V (Im-3m), in tension along [100], other stresses relaxed; r²SCAN (remark: past the first instability in r2SCAN); strain energy (at 20% tensile strain) 183.7 meV/atom
Al1 As1 (F-43m), in compression along [111], other stresses relaxed; r²SCAN; strain energy (at 0.8% compressive strain) 0.6 meV/atom; strain energy (at 2% compressive strain) 4.0 meV/atom; strain energy (at 4% compressive strain) 16.2 meV/atom; strain energy (at 6% compressive strain) 36.8 meV/atom; strain energy (at 8% compressive strain) 65.9 meV/atom; strain energy (at 10% compressive strain) 103.6 meV/atom
ScN (Fm-3m), in shear on (110) along [1-10], other stresses relaxed; r²SCAN; strain energy (at 1.4% shear strain) 1.0 meV/atom; strain energy (at 3.5% shear strain) 6.6 meV/atom
Al1 Ru1 (Pm-3m), in tension along [210], other stresses relaxed; r²SCAN (remark: past the first instability in r2SCAN); strain energy (at 22.5% tensile strain) 358.2 meV/atom
SiO2 (P41212), α-cristobalite structure, in tension along [001], other stresses relaxed; r²SCAN (remark: past the first instability in r2SCAN); strain energy (at 45% tensile strain) 762.0 meV/atom; strain energy (at 47.5% tensile strain) 869.2 meV/atom; strain energy (at 50% tensile strain) 982.7 meV/atom; strain energy (at 51.2% tensile strain) 1041.7 meV/atom
O1 Zn1 (P6_3mc), wurtzite structure, in hydrostatic tension; r²SCAN; strain energy (at 10.2% mean linear strain) 378.8 meV/atom
Re (P6_3/mmc), in shear on (0001) along [1-100], other stresses relaxed; r²SCAN (remark: in r2SCAN the structure is unstable, or nearly so, even before it's strained); strain energy (at 8.4% shear strain) 47.4 meV/atom; strain energy (at 8.8% shear strain) 50.9 meV/atom; strain energy (at 9.2% shear strain) 55.1 meV/atom; strain energy (at 9.6% shear strain) 59.1 meV/atom; strain energy (at 10.5% shear strain) 66.3 meV/atom
Ru (P6_3/mmc), ordered alloy with Sc substituting for 1 of 16 Ru atoms, neutral Ru15Sc cell of symmetry P-6m2, in tension along [0001], other stresses relaxed; r²SCAN (remark: run without spin, though a magnetic state lies lower at the highest stress); strain energy (at 1% tensile strain) 2.0 meV/atom; strain energy (at 2.5% tensile strain) 12.1 meV/atom; strain energy (at 5% tensile strain) 45.3 meV/atom; strain energy (at 7.5% tensile strain) 94.9 meV/atom; strain energy (at 10% tensile strain) 154.9 meV/atom; strain energy (at 12.5% tensile strain) 218.4 meV/atom
Si (Fd-3m), ordered alloy with Se substituting for 1 of 16 Si atoms, neutral Si15Se cell of symmetry R3m, in shear on (111) along [11-2], other stresses relaxed; r²SCAN (remark: the cell distorts with no load, and only one orientation of that was followed; a metastable form, as the cell has a lower one with no load); strain energy (at 11.8% shear strain) 33.0 meV/atom
B2 Ti1 (P6/mmm), AlB2-type structure, in shear on (0001) along [2-1-10], other stresses relaxed; r²SCAN; strain energy (at 1.4% shear strain) 1.4 meV/atom; strain energy (at 3.5% shear strain) 8.6 meV/atom; strain energy (at 7% shear strain) 34.0 meV/atom; strain energy (at 10.5% shear strain) 75.0 meV/atom; strain energy (at 14% shear strain) 129.6 meV/atom; strain energy (at 17.5% shear strain) 195.6 meV/atom
CdSe (P63mc), wurtzite structure, in tension along [2-1-10], other stresses relaxed; r²SCAN; strain energy (at 15% tensile strain) 64.3 meV/atom; strain energy (at 17.5% tensile strain) 82.3 meV/atom; strain energy (at 20% tensile strain) 100.8 meV/atom; strain energy (at 21.4% tensile strain) 111.2 meV/atom; strain energy (at 22% tensile strain) 115.9 meV/atom; strain energy (at 22.5% tensile strain) 119.1 meV/atom
Ge3 N4 (P6_3/m), β-Si3N4-type structure, in tension along [10-10], other stresses relaxed; r²SCAN; strain energy (at 15% tensile strain) 194.5 meV/atom; strain energy (at 17.5% tensile strain) 259.6 meV/atom; strain energy (at 20% tensile strain) 330.5 meV/atom; strain energy (at 22.5% tensile strain) 404.7 meV/atom